When In0.1875Ga0.8125As/GaAs0.875Sb0.125 on InP(001) is calculated with HSE06 + spin-orbit coupling, the conduction band step from In0.1875Ga0.8125As to GaAs0.875Sb0.125 is 0.093 eV, the valence band step from GaAs0.875Sb0.125 to In0.1875Ga0.8125As is -0.150 eV, the computed band gap E_g of In0.1875Ga0.8125As is 0.626 eV and the computed band gap E_g of GaAs0.875Sb0.125 is 0.569 eV.
We ran HSE06 + spin-orbit coupling on In0.375Ga0.625Sb/AlSb on In0.3125Al0.6875Sb(001) and found that its conduction band step from In0.375Ga0.625Sb to AlSb is 0.679 eV, its valence band step from AlSb to In0.375Ga0.625Sb is 0.415 eV, its computed band gap E_g of In0.375Ga0.625Sb is 0.231 eV and its computed band gap E_g of AlSb is 1.325 eV.
We ran HSE06 + spin-orbit coupling on the junction between InxGa1−xSb (x = 0.25) and AlSb on a (001) GaSb substrate and found that its conduction band step from In0.25Ga0.75Sb to AlSb is 0.540 eV, its valence band step from AlSb to In0.25Ga0.75Sb is 0.516 eV, its computed band gap E_g of In0.25Ga0.75Sb is 0.400 eV and its computed band gap E_g of AlSb is 1.456 eV.
When the junction between Al0.6875Ga0.3125As0.4375Sb0.5625 and InP on a (001) InP substrate is calculated with HSE06 + spin-orbit coupling, the conduction band step from Al0.6875Ga0.3125As0.4375Sb0.5625 to InP is -0.746 eV, the valence band step from InP to Al0.6875Ga0.3125As0.4375Sb0.5625 is 0.648 eV, the computed band gap E_g of Al0.6875Ga0.3125As0.4375Sb0.5625 is 1.483 eV and the computed band gap E_g of InP is 1.384 eV.
When the junction between AlxGa1−xP (x = 0.625) and Al0.9375Ga0.0625As0.25P0.75 on a (001) Al0.875Ga0.125P substrate is calculated with HSE06 + spin-orbit coupling, the conduction band step from Al0.625Ga0.375P to Al0.9375Ga0.0625As0.25P0.75 is -0.171 eV, the valence band step from Al0.9375Ga0.0625As0.25P0.75 to Al0.625Ga0.375P is -0.030 eV, the computed band gap E_g of Al0.625Ga0.375P is 2.227 eV and the computed band gap E_g of Al0.9375Ga0.0625As0.25P0.75 is 2.026 eV.
We ran HSE06 + spin-orbit coupling on the junction between InAs0.5P0.1875Sb0.3125 and AlxGa1−xSb (x = 0.375) on a (001) GaSb substrate and found that its conduction band step from InAs0.5P0.1875Sb0.3125 to Al0.375Ga0.625Sb is 1.031 eV, its valence band step from Al0.375Ga0.625Sb to InAs0.5P0.1875Sb0.3125 is -0.172 eV, its computed band gap E_g of InAs0.5P0.1875Sb0.3125 is 0.199 eV and its computed band gap E_g of Al0.375Ga0.625Sb is 1.058 eV.
When the junction between Al0.5Ga0.5As0.625Sb0.375 and AlAs1−xSbx (x = 0.3125) on a (110) InP substrate is calculated with HSE06 + spin-orbit coupling, the conduction band step from Al0.5Ga0.5As0.625Sb0.375 to AlAs0.6875Sb0.3125 is 0.005 eV, the valence band step from AlAs0.6875Sb0.3125 to Al0.5Ga0.5As0.625Sb0.375 is 0.243 eV, the computed band gap E_g of Al0.5Ga0.5As0.625Sb0.375 is 1.338 eV and the computed band gap E_g of AlAs0.6875Sb0.3125 is 1.586 eV.
When the junction between GaAs1−xSbx (x = 0.9375) and In0.25Ga0.75As0.5625Sb0.4375 on a (110) InAs substrate is calculated with HSE06 + spin-orbit coupling, the conduction band step from GaAs0.0625Sb0.9375 to In0.25Ga0.75As0.5625Sb0.4375 is -0.608 eV, the valence band step from In0.25Ga0.75As0.5625Sb0.4375 to GaAs0.0625Sb0.9375 is 0.194 eV, the computed band gap E_g of GaAs0.0625Sb0.9375 is 0.544 eV and the computed band gap E_g of In0.25Ga0.75As0.5625Sb0.4375 is 0.130 eV.
When the junction between LaScO3 and LaGaxIn1−xO3 (x = 0.75) on a (001) Sr0.5Pb0.5Hf0.25Sn0.75O3 substrate is calculated with a dielectric-dependent hybrid + spin-orbit coupling (remark: this method failed a lab check: barrier for electrons), the conduction band step from LaScO3 to LaGa0.75In0.25O3 is -0.952 eV.
When the junction between Zn0.875Cd0.0625Mg0.0625S and AlxGa1−xP (x = 0.0625) on a (110) Al0.0625Ga0.9375P substrate is calculated with HSE06 + spin-orbit coupling (remark: this method failed a lab check: barrier for electrons), the conduction band step from Zn0.875Cd0.0625Mg0.0625S to Al0.0625Ga0.9375P is 0.101 eV.
We ran HSE06 + spin-orbit coupling on the junction between ZnO and CdxZn1−xO (x = 0.125) on a (0001) ZnO substrate and found that its conduction band step from ZnO to Cd0.125Zn0.875O is -0.299 eV, its computed band gap E_g of ZnO is 2.472 eV and its computed band gap E_g of Cd0.125Zn0.875O is 2.120 eV.
When the junction between ZnxMg1−xSe (x = 0.25) and CdS on a (110) InP substrate is calculated with HSE06 + spin-orbit coupling, the conduction band step from Zn0.25Mg0.75Se to CdS is -0.963 eV, the valence band step from CdS to Zn0.25Mg0.75Se is -0.043 eV, the computed band gap E_g of Zn0.25Mg0.75Se is 3.093 eV and the computed band gap E_g of CdS is 2.087 eV.